{"compound": "Mg2Cd2ZnS5", "space_group": "Cm", "system": "copper on the zinc site (Cu_Zn), 1/5 substitution", "method": "r2SCAN", "total spin magnetic moment of the cell [μ_B]": 1, "largest single-site spin moment (m_max) [μ_B]": 0.453}
{"compound": "CoTe", "space_group": "P4/nmm", "system": "two-dimensional (2D) nanosheet, 2-layer", "method": "r2SCAN+rVV10", "⟨d_NN⟩ [Å]": 2.454, "geometric thickness (center to center of the outermost atoms) [Å]": 9.271, "average spacing between neighboring layers [Å]": 6.048}
{"compound": "Tl6SePo2", "space_group": "C2/m", "method": "PBEsol", "lattice constant a [Å]": 17.39, "b [Å]": 4.552, "c-axis lattice parameter [Å]": 8.014, "density ρ [g/cm³]": 9.024, "⟨d_NN⟩ [Å]": 3.109, "β (conventional cell) [°]": 90.94}
{"compound": "Pd4AgSn", "system": "film with its surfaces parallel to the (100) planes, around 8 Å in thickness, indices relative to the ordered structure's axes, outermost Pd exchanged for Au", "method": "HSE12", "remark": "doubtful", "electronic DOS in a window of about ±0.2 eV centered on the Fermi energy [states/eV per atom]": 0.253}
{"compound": "Ir2NiGe4 (0 0 1) surface", "space_group": "C2/m", "system": "film thickness 11.1 Å", "method": "HSE06", "remark": "doubtful: it includes the strain energy of another functional's geometry", "surface energy [J m⁻²]": 1.47}
{"compound": "Ti2IrCo2PtAl2", "space_group": "P-4m2", "system": "iron on the cobalt site (Fe_Co) (site 2 of 2), x_Fe = 25%", "method": "PBEsol+DMFT", "largest persistent d-electron local moment in the paramagnet [μ_B]": 0.960, "largest instantaneous d-shell magnetic moment [μ_B]": 1.889}
{"compound": "CrAu5", "space_group": "Cmmm", "system": "neutral Cr-on-Au antisite (site 2 of 3), 24-atom cell", "method": "r2SCAN", "electronic DOS in a window of about ±0.4 eV centered on the Fermi energy [states/eV per atom]": 0.389, "spin polarization around the Fermi energy [%]": 6.09, "total spin magnetic moment of the cell [μ_B]": 4.401, "largest single-site spin moment (m_max) [μ_B]": 4.040}
{"compound": "CsRbMgFeH6", "space_group": "P3m1", "method": "LDA", "m_e* [mₑ]": 1.07}
{"compound": "RhPdBi4", "space_group": "P4/mmm", "method": "HSE06", "bulk modulus K [GPa]": 88}
{"compound": "Hf2NbAg", "space_group": "P4/mmm", "method": "SevenNet-l3i5 (machine-learned potential)", "remark": "doubtful: it relaxed to a cell whose proportions differ from the given one's by over 8%", "ΔH_f [eV/atom]": -0.07}
{"compound": "LaRhGe", "space_group": "C2/m", "system": "(001) surface, 5.2 Å film", "method": "r2SCAN+SOC", "electronic DOS in a window of about ±0.2 eV centered on the Fermi energy [states/eV per atom]": 0.762}
{"compound": "NiAs-type NbS (10-10) surface", "system": "film thickness 8.5 Å", "method": "r2SCAN+D3(BJ)-ATM", "work function Φ [eV]": 4.20}
{"compound": "Ti4AlGeC2", "space_group": "P-6m2", "system": "As substituting for Ge, 1 in 4", "method": "LDA", "electronic DOS in a window of about ±0.4 eV centered on the Fermi energy [states/eV per atom]": 0.417}
{"compound": "ZnPbF6 (10-10) surface", "space_group": "R-3", "system": "film thickness 7.6 Å", "method": "PBEsol", "calculated minimum direct band gap [eV]": 0.717}
{"compound": "Th2S2SeH2", "space_group": "R-3m", "system": "two-dimensional (2D) nanosheet, 3-layer", "method": "HSEsol", "calculated band gap [eV]": 3.48}
{"compound": "orthorhombic perovskite CaCrO3 (0 0 1) surface", "system": "film thickness 10.5 Å", "method": "optPBE-vdW", "remark": "not the ground state; doubtful: it includes the strain energy of another functional's geometry", "surface energy [J m⁻²]": 1.17}
{"compound": "Ag2Cu3 (0 0 1) surface", "space_group": "I4/mmm", "system": "film thickness 8.7 Å", "method": "HSE06", "calculated band gap [eV]": 0.00}
{"compound": "Co3Ni4Al7", "space_group": "Pm", "system": "neutral Co vacancy (site 2 of 3), 28-atom cell", "method": "SOGGA", "electronic DOS in a window of about ±0.4 eV centered on the Fermi energy [states/eV per atom]": 0.528}
{"compound": "TaNbMo2P4", "space_group": "P3m1", "system": "neutral niobium self-interstitial (Nb_i), simulation box of 48 atoms", "method": "PBEsol", "greatest distance moved by any host atom [Å]": 2.238}
{"compound": "TiGe3O8", "space_group": "Pmmm", "system": "Ga substituting for Ge (site 2 of 3), 1 in 9", "method": "r2SCAN", "calculated maximum gap around the Fermi energy [eV]": 1.805, "calculated electronic gap between occupied and empty levels [eV]": 0.000}
{"compound": "La2SbSe (11-20) surface", "space_group": "R-3m", "system": "film thickness 11.1 Å", "method": "r2SCAN", "electronic DOS in a window of about ±0.2 eV centered on the Fermi energy [states/eV per atom]": 0.527}
{"compound": "Hf2Zr2CN", "space_group": "Cmmm", "method": "PBEsol", "bulk modulus K [GPa]": 187}
{"compound": "anti-bixbyite Mg3N2", "system": "sodium on the magnesium site (Na_Mg), 1/24 substitution", "method": "r2SCAN", "lattice constant a [Å]": 9.969, "mean distance between the dopant and its 4 nearest neighbours [Å]": 2.318, "relative change in mean atomic volume [%]": 1.134}
{"compound": "BaSrLa2CoTe2O12", "space_group": "R3", "method": "HSE06", "ΔH_f [eV/atom]": -2.31}